DFT results

Formula, Space group, Case, Functional, Remark, WF [eV]
(0001)-oriented InZn₂Ba₄ surface, R-3m, 9.3 Å film, HISS, -, 2.24
(010)-oriented PtNbGe surface, P2₁/m, 7.8 Å film, r2SCAN+SOC, -, 4.56
(101)-oriented CrTi₂ surface, I4/mmm, 11.6 Å film, HSE06, -, 3.50
CuAl, -, "slab model of the (010) surface, about 8 Å thick (on the ordered crystal's own axes)", optB86b-vdW, -, 4.73
La5Ir2Zn5, C2/m, "(100) surface, 11.5 Å film", BLYP, -, 1.54
(100)-oriented HfSbTe surface, Immm, 7.7 Å film, HSE06, -, 4.34
(100)-oriented TiHfSi surface, P4/nmm, 11.2 Å film, HSE06, -, 3.97
(110)-oriented Au₃TiMg₂ surface, P4/mmm, 8.9 Å film, HSE06, -, 4.02
(110)-oriented Au₈Cr surface, I4/mmm, 12.2 Å film, HSE06, -, 4.90
(001)-oriented In₂IrLa surface, Cmcm, 12.2 Å film, rev-vdW-DF2, -, 3.97
Sc6Sn2N, Fm-3m, "(111) surface, 15.4 Å film", HSE06, -, 3.84
(110)-oriented InZnNiTi surface, F-43m, 8.7 Å film, WC, doubtful: this method may have relaxed the cell to another structure than the given one, 4.34
(100)-oriented Zn₂Pd₅Mg surface, I4/mmm, 10.2 Å film, vdW-DF-C09, -, 4.41
FeRuTi₆, -, "slab model of the (100) surface, about 11 Å thick ({110} on the underlying tetragonal axes), with Ni for the outermost Fe", HSE06, -, 4.13
(110)-oriented Cr₈W surface, I4/mmm, 6.1 Å film, TASK, -, 4.47
Sc5SeS5, P-1, "(010) surface, 16.4 Å film", rVV10, -, 3.70
(100)-oriented ZnCu₂O₃ surface, Pmmn, 5.9 Å film, r2SCAN+rVV10, -, 4.64
Pt2PdCu3, P4/mmm, "(110) surface, 7.7 Å film", MS-B86bl, -, 5.05
(11-20)-oriented AlGeP surface, P3m1, 5.9 Å film, LDA, -, 5.12
(100)-oriented Au₈Sb surface, I4/mmm, 8.9 Å film, r2SCAN, -, 4.94
(001)-oriented AgCr₂S₄ surface, C2/m, 5.3 Å film, LDA, -, 5.61
(101)-oriented ZnAgY₄ surface, P4/mmm, 10.2 Å film, HSE06, -, 2.93
In₃PdSc₄, -, "slab model of the (110) surface, about 9 Å thick (on the ordered crystal's own axes), with Al for the outermost In", r2SCAN, -, 3.68
(010)-oriented Cu₄NiCo surface, Cm, 3.7 Å film, PBEsol, -, 4.62
Ti₂ZrHfS₈, -, "Sc incorporated on the Ti sublattice in a sheet, 1 in 6", HSE06, doubtful, 7.08
WMoGe4, P4/mmm, "(110) surface, 7.0 Å film", r2SCAN, -, 4.40
LaRhCuZn, R3m, "(11-20) surface, 6.4 Å film", PBEsol, -, 3.66
(001)-oriented IrFe₂ surface, Cmcm, 4.0 Å film, r2SCAN, not the ground state, 4.88
(100)-oriented In₂PdPtBa surface, P4/nmm, 4.7 Å film, PBEsol, -, 2.85
(100)-oriented Ga₂PtMgSr surface, Imm2, 8.7 Å film, rev-vdW-DF2, -, 3.77
(100)-oriented NiSc₃C₄ surface, Immm, 8.5 Å film, HSE06, -, 3.92
PdNi5, P-3m1, "(10-10) surface, 6.6 Å film", HSE06, "doubtful: the cells may be in different spin or electronic states, so their differences needn't come from the stated change", 4.40